[DFT-PBEsol] dilute solid solution of tin in copper held at 400 °C and −1.5 GPa (remark: positive pressure is hydrostatic tension): solute-vacancy binding energy = 0.377 eV, solute's relaxation volume = 10.0 Å³, attempt frequency = 3.15 THz